AgCu5P (space group P4/mmm), shear strain of +2.25% between the [110] and [001] directions
functional: PBEsol
optical reflectivity at a wavelength of 589 nm: 62.78 %
index of refraction n for 589 nm light: 2.003
k at 589 nm: 3.537
index of refraction n for 193 nm light: 1.208
k at 193 nm: 1.669

KFeO6I (space group P312), at 5 GPa
functional: PBEsol
optical reflectivity at a wavelength of 589 nm: 26.16 %
index of refraction n for 589 nm light: 3.051
k at 589 nm: 0.341
index of refraction n for 193 nm light: 1.554
k at 193 nm: 1.039

Co2RuTiSi5 (space group P3m1)
functional: PBEsol
optical reflectivity at a wavelength of 589 nm: 52.88 %
index of refraction n for 589 nm light: 3.731
k at 589 nm: 3.047
index of refraction n for 193 nm light: 1.966
k at 193 nm: 2.664

titanium(II) selenide (space group Pnma), under biaxial strain of -2.4% in the (001) plane
functional: PBEsol
optical reflectivity at a wavelength of 589 nm: 47.95 %
index of refraction n for 589 nm light: 2.842
k at 589 nm: 2.661
index of refraction n for 193 nm light: 2.140
k at 193 nm: 2.451

GaIn2Te2S (space group P4mm)
functional: LAK
optical reflectivity at a wavelength of 589 nm: 31.62 %
index of refraction n for 589 nm light: 2.733
k at 589 nm: 1.433
index of refraction n for 193 nm light: 1.198
k at 193 nm: 2.144

gamma′-tetracobalt nitride, under 16 GPa pressure
functional: SCAN
optical reflectivity at a wavelength of 589 nm: 51.65 %
index of refraction n for 589 nm light: 2.798
k at 589 nm: 2.953
index of refraction n for 193 nm light: 1.528
k at 193 nm: 2.047

1T-titanium(IV) selenide, ε_[1-100] = -0.75%, uniaxial
functional: LDA
optical reflectivity at a wavelength of 589 nm: 29.07 %
index of refraction n for 589 nm light: 2.231
k at 589 nm: 1.464
index of refraction n for 193 nm light: 1.087
k at 193 nm: 1.462
measured: unstrained TiSe2 (P-3m1): refractive index 5.92

CoCdOS (space group P4/nmm)
functional: PBEsol
optical reflectivity at a wavelength of 589 nm: 35.02 %
index of refraction n for 589 nm light: 1.732
k at 589 nm: 1.788
index of refraction n for 193 nm light: 1.700
k at 193 nm: 1.265

elemental silicon-V, relaxed from Cmcm
functional: LDA
remark: doubtful: differences from other cells or methods may come from unequal k-meshes, smearings or other settings
optical reflectivity at a wavelength of 589 nm: 72.93 %
index of refraction n for 589 nm light: 4.927
k at 589 nm: 6.139
measured: Si (Fd-3m): refractive index 3.49 (median index)

TiHfP (space group P-62m), ε_[11-20] = -0.5%, uniaxial
functional: rMS-RPBEl
optical reflectivity at a wavelength of 589 nm: 62.32 %
index of refraction n for 589 nm light: 2.977
k at 589 nm: 3.973
index of refraction n for 193 nm light: 2.218
k at 193 nm: 2.282

VMgO3 (space group Cmcm), under biaxial strain of -3% in the (010) plane, other dimensions fixed
functional: rSCAN
optical reflectivity at a wavelength of 589 nm: 15.76 %
index of refraction n for 589 nm light: 2.291
k at 589 nm: 0.221
index of refraction n for 193 nm light: 1.939
k at 193 nm: 1.056

YO2 (space group Fm-3m)
functional: r2SCAN
optical reflectivity at a wavelength of 589 nm: 64.16 %
index of refraction n for 589 nm light: 0.390
k at 589 nm: 1.556
index of refraction n for 193 nm light: 1.965
k at 193 nm: 0.002

GaNiCr4C2 (space group P-6m2), uniaxial ε_[11-20] = +1.5%, ε_⊥ = 0
functional: r2SCAN
optical reflectivity at a wavelength of 589 nm: 60.63 %
index of refraction n for 589 nm light: 3.186
k at 589 nm: 3.853
index of refraction n for 193 nm light: 1.756
k at 193 nm: 2.912

ordered Mg1.5Hg0.5Ag (space group P4/mmm)
functional: r2SCAN
optical reflectivity at a wavelength of 589 nm: 85.50 %
index of refraction n for 589 nm light: 1.143
index of refraction n for 193 nm light: 0.517
k at 193 nm: 1.411

Ta2MoO8 (space group Cmm2)
functional: r2SCAN
remark: doubtful: two programs disagree under PBEsol
optical reflectivity at a wavelength of 589 nm: 20.61 %
index of refraction n for 589 nm light: 2.663
k at 193 nm: 1.143

Ga2CoFe5 (space group Pbam)
functional: PBEsol
optical reflectivity at a wavelength of 589 nm: 68.00 %
index of refraction n for 589 nm light: 2.513
k at 589 nm: 4.367
index of refraction n for 193 nm light: 1.522
k at 193 nm: 2.015

Ni2PdB (space group Cmcm), under biaxial strain of +1% in the (001) plane
functional: r2SCAN
optical reflectivity at a wavelength of 589 nm: 63.52 %
index of refraction n for 589 nm light: 2.234
k at 589 nm: 3.747
index of refraction n for 193 nm light: 1.540
k at 193 nm: 1.777

HfAl12 (space group Fm-3m)
functional: PBEsol
optical reflectivity at a wavelength of 589 nm: 65.34 %
index of refraction n for 589 nm light: 3.207
k at 589 nm: 4.395
index of refraction n for 193 nm light: 0.279
k at 193 nm: 1.828

vanadium digermanide (space group P6_222)
functional: r2SCAN
optical reflectivity at a wavelength of 589 nm: 53.17 %
index of refraction n for 589 nm light: 4.017
index of refraction n for 193 nm light: 1.509
k at 193 nm: 3.457

Zr2Ti2O (space group P4/mmm), under biaxial strain of -0.8% in the (110) plane
functional: PBEsol
optical reflectivity at a wavelength of 589 nm: 61.55 %
index of refraction n for 589 nm light: 3.225
k at 589 nm: 3.962
index of refraction n for 193 nm light: 1.079
k at 193 nm: 1.856

W3CrC2N2 (space group P-6m2)
functional: revTPSS
optical reflectivity at a wavelength of 589 nm: 58.45 %
index of refraction n for 589 nm light: 3.561
k at 589 nm: 3.672
index of refraction n for 193 nm light: 2.067
k at 193 nm: 2.394

GaPbNb4C2 (space group P-6m2)
functional: r2SCAN
optical reflectivity at a wavelength of 589 nm: 50.36 %
index of refraction n for 589 nm light: 3.580
k at 589 nm: 2.805
index of refraction n for 193 nm light: 1.846
k at 193 nm: 2.627

Ru8Pt (space group I4/mmm)
functional: r2SCAN
optical reflectivity at a wavelength of 589 nm: 75.87 %
index of refraction n for 589 nm light: 3.440
index of refraction n for 193 nm light: 0.733

wolframite-type ferrous tungstate
functional: SCAN
optical reflectivity at a wavelength of 589 nm: 15.42 %
index of refraction n for 589 nm light: 2.279
k at 589 nm: 0.166
index of refraction n for 193 nm light: 1.790
k at 193 nm: 1.150
measured: refractive index 2.305 (ferberite, single listed value for biaxial crystal)